Calculated properties

compound & case & functional & remark & magnetization M [μ_B/atom] \\
\hline
W$_3$Nb$_4$ & film with its surfaces parallel to the (0001) planes, ~13 Å thick ({111} of the parent cubic lattice), outermost W replaced by V & HSE06 & doubtful: the result may owe much to the strain of another method's geometry & 0.26 \\